Simulation summary

Task: estimate the r2SCAN + SOC result for conduction-band electrons in yttrium rhodium silicide YRh3Si2 (space group P6/mmm) (remark: The undoped crystal's own electrons and holes change the coefficient by 10 μV/K or more up to 10²¹ per cm³ at 300 K, up to 10²¹ at 600 K and up to 10²¹ at 900 K, and the second set's often at heavier doping and lower temperature too. Those values hang on the overlap, and on giving electrons and holes the same relaxation time. HSE06 gives these bands no gap).
Answer: Seebeck coefficient at 300 K (doping 1e+18 per cm³) -3 μV/K, Seebeck coefficient at 300 K (doping 1e+19 per cm³) -3 μV/K, Seebeck coefficient at 300 K (doping 1e+20 per cm³) -4 μV/K and Seebeck coefficient at 300 K (doping 1e+21 per cm³) -5 μV/K

Q: What does r2SCAN + SOC give for holes in Ag2BeGeO4 (space group I-4) (remark: The undoped crystal's own electrons and holes change the coefficient by 10 μV/K or more up to 10¹⁹ per cm³ at 900 K, and the second set's often at heavier doping and lower temperature too. Those values, of which some even have their sign reversed, hang on the gap, and on giving electrons and holes the same relaxation time. r2SCAN usually makes a gap too narrow. HSE06 gives these bands a gap of 2.16 eV)?
A: The Seebeck coefficient at 900 K (doping 1e+18 per cm³) is -308 μV/K, the Seebeck coefficient at 900 K (doping 1e+19 per cm³) is 592 μV/K, the Seebeck coefficient at 900 K (doping 1e+20 per cm³) is 478 μV/K and the Seebeck coefficient at 900 K (doping 1e+21 per cm³) is 280 μV/K.

Q: What does r2SCAN+rVV10 give for the magnesium aluminum selenide Mg3Al2Se6 (space group R3) (at 600 K)?
A: The lattice thermal conductivity within one 100 nm grain (a) is 1.5 W/(m K), the lattice thermal conductivity within one 100 nm grain (b) is 1.5 W/(m K) and the lattice thermal conductivity within one 100 nm grain (c) is 1.5 W/(m K).

Q: What does DFT (r2SCAN) give for the yttrium tungsten oxide Y2WO6 (space group P2_12_12_1) (remark: signs depend on the cell's orientation)?
A: The electrons' part of the Pockels coefficient (r63) is 0.13 pm/V, the electrons' part of the Pockels coefficient (r41) is 0.13 pm/V and the electrons' part of the Pockels coefficient (r52) is 0.13 pm/V.

Task: estimate the r2SCAN+rVV10 result for Nb2NiSe2S4 (space group C2/m) (at 300 K).
Answer: lattice thermal conductivity 16 W/(m K), isotopically pure lattice thermal conductivity 17 W/(m K), lattice thermal conductivity in 100 nm grains 8.7 W/(m K), lattice thermal diffusivity 8.8 mm²/s, isochoric heat capacity 1.87 MJ/(m³ K) and heat capacity weighted anharmonic linewidth percent of frequency 0.69

Task: estimate the DFT (r2SCAN) result for sodium electro-sodalite (Na4Al3Si3O12).
Answer: mean phonon frequency (Na) 160 cm-1, mean phonon frequency (Al) 493 cm-1, mean phonon frequency (Si) 599 cm-1 and mean phonon frequency (O) 509 cm-1

Q: What does DFT (r2SCAN) give for the scandium oxide Sc2O (space group I4_1/amd)?
A: The electron phonon coupling lambda is 0.27, the three lowest branches share of lambda is 24 %, the superconducting temperature is 0.00 K, the superconducting temperature anisotropic is 0.00 K, the Sommerfeld coefficient with phonon enhancement is 3.3 mJ/(K² mol of formula units) and the states of both spins at Fermi level is 0.37 per eV per atom.

Task: estimate the DFT (r2SCAN) result for Zr2FeNiSb2 (space group I-42d) (at 300 K).
Answer: frequency below which heat is carried in 100 nm grains (50%) 110 cm-1 and frequency below which heat is carried in 100 nm grains (90%) 175 cm-1

Q: What does r2SCAN + SOC give for holes in ordered CdTe0.875Se0.125 (space group F-43m) (remark: The undoped crystal's own electrons and holes change the coefficient by 10 μV/K or more up to 10¹⁸ per cm³ at 900 K, and the second set's often at heavier doping and lower temperature too. Those values hang on the gap, and on giving electrons and holes the same relaxation time. r2SCAN usually makes a gap too narrow. HSE06 gives these bands a gap of 1.12 eV)?
A: The Seebeck coefficient at 600 K (doping 1e+18 per cm³) is 568 μV/K, the Seebeck coefficient at 600 K (doping 1e+19 per cm³) is 372 μV/K, the Seebeck coefficient at 600 K (doping 1e+20 per cm³) is 186 μV/K and the Seebeck coefficient at 600 K (doping 1e+21 per cm³) is 56 μV/K.

Q: What does r2SCAN+U give for A-site-ordered spinel LiFeCr4O8 (at 300 K)?
A: The frequency below which heat is carried in 100 nm grains (50%) is 122 cm-1 and the frequency below which heat is carried in 100 nm grains (90%) is 255 cm-1.

Q: What does DFT (r2SCAN) give for the Bi 4f XPS peak of rhombohedral Bi2Te3 (reference: bismuth, in space group 166)?
A: The binding energy from the valence band top is 157.51 eV, the binding energy shift is 0.51 eV, the initial state part of the shift is 0.40 eV and the screening part of the shift is 0.11 eV.

Task: estimate the DFT (r2SCAN) result for the Pb 4f XPS peak of rutile PbO2 (reference: lead, in space group 225).
Answer: binding energy from the Fermi level 135.14 eV, binding energy shift -1.76 eV, initial state part of the shift -2.49 eV and screening part of the shift 0.74 eV

Q: What does DFT (r2SCAN) give for Ca4Al2Si2O11 (space group C2)?
A: The energy of formation is -3.29 eV/atom.

Task: estimate the HSE06 + SOC result for Ba3Sr3As4P2 (space group P-62m).
Answer: undoped carriers of each sign (600 K) 8.2e+15 per cm³ and undoped carriers of each sign (900 K) 3.2e+17 per cm³

Q: What does DFT (r2SCAN) give for ZrFe4Si2 (space group Pnnm)?
A: The mean on site force constant (Zr) is 127 N/m, the mean on site force constant (Fe) is 185 N/m and the mean on site force constant (Si) is 187 N/m.

Q: What does PBEsol + SOC give for A15 V3Ir (space group Pm-3n)?
A: The plasma energy is 3.7 eV, the root mean square Fermi speed is 0.34 ×10⁶ m/s, the states of both spins at Fermi level is 0.61 per eV per atom, the electron phonon coupling lambda is 0.34, the transport electron phonon coupling is 0.34 and the phonon energy below which half of the transport coupling lies is 28 meV.